Calculations on B(CH3)3 + GeH2 → CH3B(CH3)GeH2CH3 (insertion, gas phase) with ωB97X-D3(BJ) yield a relative entropy ΔS of the singlet TS in step 2 of 2 at 298 K and 1 bar (separated reactants as zero) of -180.4 J/(mol K) and a ZPE correction to the TS enthalpy relative to the isolated reactants (singlet surface, step 2 of 2) of 15.7 kJ mol⁻¹.
Calculations on the band of the O-H stretch of OH bonded to Hf (the 2nd highest in wavenumber of 3 such; one mode per cell) at the reacting site before the step Hf-O-H* + TiCl4 → Hf-O-TiCl3* + HCl (earlier: HfCl4 binds at O-H and loses Cl as HCl, then H2O replaces the grafted group's Cl with OH, releasing HCl (three times)) on low-cristobalite SiO2(101) (single-silanol coverage: 4.9 nm⁻²) (1.6 nm² cell) with DFT (PBEsol) (remark: not checked against measurements; rough, from few k-points) yield an infrared intensity per cell, sum of the two in-plane polarizations of 140 km/mol.
Calculations on polar orthorhombic (Pca21) Hf0.5Zr0.5O2 with Pr on 6.25% of the cation sites and compensating vacancies on 1.56% of the O sites (stress-free, one quasi-random Hf15Zr15Pr2O63 cell, uniform polarization reversal through the tetragonal structure) with r2SCAN+rVV10 (remark: the tetragonal structure is distorted; 4f levels left out) yield a saddle-point volume per cation site of 34.21 Å³ and a calculated energy band gap (at the transition state) of 4.21 eV.
Calculations on bond cleavage in adsorbed CH3CH2CH2CH2 yielding CH3CH2CH2CH* + H* on the Mo/Si termination of tetragonal MoSi2(110) with harmonic transition-state theory on RPBE//rev-vdW-DF2 yield a log10 of the rate constant of the forward reaction in s⁻¹ at 200 °C of 5.2, a log10 of the rate constant of the forward reaction in s⁻¹ at 300 °C of 6.6, a log10 of the rate constant of the forward reaction in s⁻¹ at 400 °C of 7.5 and a log10 of the site-normalized backward rate constant in s⁻¹ at unit coverages, 300 °C of 6.5.
With r2SCAN+rVV10, we obtain for tetragonal (P42/nmc) HfO2 with Ba on 6.25% of the cation sites and compensating vacancies on 3.12% of the O sites (clamped to the polar phase's (111) plane at 0% biaxial strain, in its own lowest orientation, one quasi-random Hf30Ba2O62 cell) (remark: the tetragonal cell is distorted, and is tetragonal only on average) a mean Bader charge on Ba atoms of 1.55 e, a mean Bader charge on Hf atoms of 2.73 e and a mean Bader charge on O atoms of -1.37 e.
Calculations on O_i in amorphous InGaZnO4 with a low mass density of 4.75 g/cm³ with HSE06 hybrid DFT (remark: a learned potential made the glass; not checked against measurements; it may sooner change its charge at most sites; a lower hop is often missed) yield a standard deviation over sites of the lowest single-hop barrier (charge 0, the O-O bond passes to another pair of O) of 0.15 eV.
With RPBE ΔSCF on r2SCAN+rVV10 geometries, we obtain for a C atom (bonded to 2 H and 2 C; one of 2 alike) of intact adsorbed BuOH on clean Ru(0001) (coverage 0.99 per nm²) (remark: not checked against measurements) a core-level C 1s binding-energy shift (relative to C bonded to 2 H and 2 C in gaseous BuOH, a mean over 2 such atoms, after adding the adsorbate-free surface's work function) of -0.92 eV.
With r2SCAN ΔSCF on r2SCAN+rVV10 geometries, we obtain for a surface Co atom (bonded to 9 Co, and to 2 C of the adsorbate; 0.1 Å above the adsorbate-free surface's top heavy atom; one of 3 alike) beside intact adsorbed thiophene on bare Co(0001) (coverage 1.19 per nm²) (remark: its lab check passed, but had no case like this; its calibration, in a metal, may not carry over; at best metastable, as a reacted form is lower; about the mean of a spin-split line) a Co 2p3/2 binding energy (referenced to the Fermi level, calibrated to one measured line) of 778.32 eV.
Calculations on an O atom (of a hydroxyl; neighbours In at 2.26 Å (which has 6 O), In at 2.30 Å (5 O), In at 2.33 Å (6 O); H at 1.007 Å; 1.01 Å from the defect) at interstitial H (charge +1; as a hydroxyl; nearest metals In at 2.6 Å, In at 2.7 Å, In at 2.8 Å, In at 2.9 Å and In at 3.0 Å) in amorphous InZnO_x (In/Zn = 5/1) with HSE06 on r2SCAN geometries (remark: such values missed their lab check; a learned potential made the glass; the sign means little, as η is near 1) yield a ¹⁷O C_Q of -2.82 MHz and an asymmetry ηQ of the quadrupole coupling tensor of 0.97.
Calculations on Ca on Ga's site next to Cl on O's site in beta-Ga2O3 in C2/m (charge +2, spin 1, on the Ga site with 4 O at a mean 1.84 Å and the O site with 3 Ga at a mean 1.91 Å, about C1 symmetry, nucleus: Ga with 6 O at 1.90 to 2.20 Å, 2.0 Å from the atom with the most spin) with r2SCAN on HSE06 geometries yield a ⁶⁹Ga nuclear quadrupole coupling eQV_zz/h of 18.3 MHz and a ∫(ρ↑ − ρ↓) dV over the atom's Voronoi cell of -0.007 electrons.
With HSE06 hybrid DFT, we obtain for a complex of Te at a substitutional site and Sn at a substitutional site (Te_Si–Sn_Si) in elemental silicon-I (charge +1, spin 1/2, about C3v symmetry, nucleus: Si with 4 Si at 2.35 to 2.36 Å, 5.76 Å from the atom with the most spin, mean of 6 alike) (remark: probably depends on the cell's size) a ∫(ρ↑ − ρ↓) dV over the atom's Voronoi cell of 0.006 electrons, a PAW-sphere s spin population of the atom of 0.002 electrons and a p-orbital spin population in the atom's PAW sphere of 0.001 electrons.
With HSE06 on r2SCAN geometries, we obtain for an O atom (bonded to 2 Ga and 2 Zn; 2.83 Å from the defect) at an O vacancy (charge 0; the missing O was bonded to 1 In, 1 Ga and 1 Zn; nearest metals Ga at 1.7 Å, Zn at 1.7 Å, In at 2.2 Å, In at 3.0 Å and Zn at 3.3 Å) in amorphous In-Ga-Zn-O (In:Ga:Zn = 2:1:3) (remark: such values missed their lab check; a learned potential made the glass) a ¹⁷O C_Q of 1.70 MHz.